Computed values

When neutral V<sub>O</sub> in triclinic Cu<sub>4</sub>TaW<sub>3</sub>O<sub>16</sub> in P1, triclinic is calculated with r2SCAN, the total magnetic moment change ΔM upon vacancy formation is -2.2 μB.
We ran r2SCAN+rVV10 on rhombohedral CaMgSeS in R3m, rhombohedral and found that its incompressibility is 65 GPa.